Calculated properties

Ni3Sn4 (C2/m), Ni3Sn4-type structure, axes b < c < a, β = 105°, in shear on (010) along [001], other stresses relaxed by r²SCAN => relative volume change at 21% shear strain 2.5 %, relative volume change at 22.8% shear strain 3.0 %, relative volume change at 24.5% shear strain 3.5 %
ZrS2 (P-3m1, trigonal), 1T phase, [0001] uniaxial tensile loading, remaining stresses relaxed to zero by r2SCAN+rVV10 => volumetric strain at a tensile strain of 1% 0.9 %, volumetric strain at a tensile strain of 2.5% 2.3 %, volumetric strain at a tensile strain of 5% 4.7 %, volumetric strain at a tensile strain of 7.5% 7.1 %, volumetric strain at a tensile strain of 8.8% 8.4 %, volumetric strain at a tensile strain of 10% 9.6 %
RuO2 (P42/mnm, tetragonal), rutile structure, shear on the (001) plane in the [010] direction, remaining stresses relaxed to zero by r²SCAN => relative volume change at 21% shear strain -2.0 %, relative volume change at 24.5% shear strain -2.8 %, relative volume change at 28% shear strain -3.7 %, relative volume change at 31.5% shear strain -4.7 %, relative volume change at 33.7% shear strain -5.4 %, relative volume change at 35% shear strain -5.9 %
Mo (Im-3m, cubic), ordered Se-for-Mo substitution (1 per 16 Mo sites), neutral Mo15Se supercell, space group Pm-3m, uniaxial tension along [100], transverse stresses relaxed by r²SCAN => volumetric strain at a tensile strain of 1% 0.4 %, volumetric strain at a tensile strain of 2.5% 1.0 %, volumetric strain at a tensile strain of 5% 2.0 %, volumetric strain at a tensile strain of 7.5% 3.0 %, volumetric strain at a tensile strain of 10% 3.8 %, volumetric strain at a tensile strain of 12.5% 4.4 %
Sn (I41/amd), white-tin-type structure, in tension along [001], other stresses relaxed by r²SCAN (remark: past the first instability in r2SCAN) => volumetric strain at a tensile strain of 5% 2.4 %, volumetric strain at a tensile strain of 7.5% 3.5 %, volumetric strain at a tensile strain of 10% 4.8 %, volumetric strain at a tensile strain of 12.5% 6.0 %, volumetric strain at a tensile strain of 15% 7.2 %, volumetric strain at a tensile strain of 17.5% 8.3 %
HfS2 (P-3m1, trigonal), 1T phase, [0001] uniaxial tensile loading, remaining stresses relaxed to zero by r2SCAN+rVV10 => volumetric strain at a tensile strain of 1% 0.9 %, volumetric strain at a tensile strain of 2.5% 2.3 %, volumetric strain at a tensile strain of 5% 4.7 %, volumetric strain at a tensile strain of 7.5% 7.2 %, volumetric strain at a tensile strain of 8.8% 8.4 %, volumetric strain at a tensile strain of 10% 9.6 %
Ti5Si3 (P63/mcm, hexagonal), Mn5Si3 structure, under uniaxial tensile stress along [2-1-10] by r²SCAN (remark: run without spin, though a magnetic state lies lower at the highest stress) => volumetric strain at a tensile strain of 1% 0.5 %, volumetric strain at a tensile strain of 2.5% 1.3 %, volumetric strain at a tensile strain of 5% 2.7 %, volumetric strain at a tensile strain of 7.5% 4.1 %, volumetric strain at a tensile strain of 10% 5.7 %, volumetric strain at a tensile strain of 12.5% 7.2 %
NbN (Fm-3m), under a constant hydrostatic tension of 2 GPa, in tension along [111], other stresses relaxed, stress and strain counted from the hydrostatic state by r²SCAN (remark: in r2SCAN the structure is unstable, or nearly so, even before it's strained) => volumetric strain at a tensile strain of 15% 3.1 %, volumetric strain at a tensile strain of 17.5% 4.0 %, volumetric strain at a tensile strain of 20% 5.0 %, volumetric strain at a tensile strain of 22.5% 6.3 %, volumetric strain at a tensile strain of 25% 7.7 %, volumetric strain at a tensile strain of 27.5% 9.2 %
ZrN (Fm-3m, cubic), tensile loading in the [111] direction, uniaxial stress state by r²SCAN (remark: past the first instability in r2SCAN) => volumetric strain at a tensile strain of 50% 35.2 %
GaSb (F-43m), under a constant hydrostatic tension of 2 GPa, in shear on (111) along [11-2], other stresses relaxed, stress and strain counted from the hydrostatic state by r²SCAN => relative volume change at 1.4% shear strain 0.0 %, relative volume change at 3.5% shear strain 0.0 %, relative volume change at 7% shear strain 0.0 %, relative volume change at 10.5% shear strain -0.1 %, relative volume change at 14% shear strain -0.1 %, relative volume change at 17.5% shear strain -0.3 %
ZrO2 (Pca21, orthorhombic), polar orthorhombic, axes b < c < a, shear on the (001) plane along [010], other stress components relaxed by r²SCAN => relative volume change at 9.6% shear strain 0.4 %
AlAs (F-43m, cubic), constant hydrostatic P = 8 GPa, tension ∥ [100], other σij relaxed, σ and ε referenced to the state under P alone by r²SCAN (remark: past the first instability in r2SCAN) => volumetric strain at a tensile strain of 22.5% 8.2 %, volumetric strain at a tensile strain of 25% 9.5 %, volumetric strain at a tensile strain of 27.5% 10.8 %, volumetric strain at a tensile strain of 30% 11.1 %, volumetric strain at a tensile strain of 32.5% 10.8 %, volumetric strain at a tensile strain of 35% 8.7 %
SiC (F-43m, cubic), tensile loading in the [210] direction, uniaxial stress state by r²SCAN => volumetric strain at a tensile strain of 1% 0.6 %, volumetric strain at a tensile strain of 2.5% 1.6 %, volumetric strain at a tensile strain of 5% 3.2 %, volumetric strain at a tensile strain of 7.5% 4.9 %, volumetric strain at a tensile strain of 10% 6.6 %, volumetric strain at a tensile strain of 12.5% 8.3 %
Pd2Al3 (P-3m1, trigonal), D5_13, shear on the (10-11) plane in the [-12-10] direction, remaining stresses relaxed to zero by r²SCAN (remark: the indices depend on the axes' setting, which may be turned 180° about c from the usual one; past the first instability in r2SCAN) => relative volume change at 24.5% shear strain 2.5 %, relative volume change at 25.7% shear strain 2.8 %, relative volume change at 28% shear strain 3.4 %, relative volume change at 31.5% shear strain 4.3 %
PtAl2 (Fm-3m, cubic), cubic fluorite, compressed along [110] with the remaining strain components free to relax by r²SCAN => relative volume change at 0.8% compressive strain -0.2 %, relative volume change at 2% compressive strain -0.5 %, relative volume change at 4% compressive strain -0.9 %, relative volume change at 5% compressive strain -1.0 %
TiAl (P4/mmm, tetragonal), CuAu-type (L1₀), relaxed shear in the (111)[1-10] slip system by r²SCAN (remark: run without spin, though a magnetic state lies lower at the highest stress) => relative volume change at 21% shear strain 0.5 %, relative volume change at 22.8% shear strain 0.6 %, relative volume change at 24.5% shear strain 0.7 %